{"formula": "F1 H3 O1", "sg": "Pnma", "case": "2D form, 1-layer-thick film", "xc": "PBE+D3(BJ)", "cleaving energy [J/m2]": 0.14}
{"formula": "Hf2 S2 Se4 Zr1", "sg": "Cm", "case": "2D form, 1-layer-thick film", "xc": "PBE+D3(BJ)", "cleaving energy [J/m2]": 0.42}
{"formula": "I2 Te2 Th1", "sg": "C2/m", "case": "2D form, 1-layer-thick film", "xc": "PET-MAD-S 1.6+D3(BJ) (machine-learned potential)", "cleaving energy [J/m2]": 0.22}
{"formula": "magnesium tin oxide (MgSn5O6)", "sg": "Pmm2", "case": "2D form, thickness of 2 layers", "xc": "r²SCAN+D3(BJ)", "cleaving energy [J/m2]": 0.46}
{"formula": "tin platinum sulfide (SnPtS4)", "sg": "P2/m", "case": "2D form, thickness of 2 layers", "xc": "PET-OMat-S+D3(BJ) (machine-learned potential)", "cleaving energy [J/m2]": 0.45}
{"formula": "Sn2S3Se", "sg": "C2/m", "case": "sheet, 2 layers", "xc": "PET-MAD-S 1.6+D3(BJ) (machine-learned potential)", "cleaving energy [J/m2]": 0.33}
{"formula": "beta-InSe", "sg": "P6_3/mmc", "case": "2D form, 1-layer-thick film", "xc": "PET-OMAD-S+D3(BJ) (machine-learned potential)", "cleaving energy [J/m2]": 0.49}
{"formula": "berndtite (SnS2)", "sg": "P-3m1", "case": "2D form, thickness of 2 layers", "xc": "PBE+D3(BJ)", "cleaving energy [J/m2]": 0.33}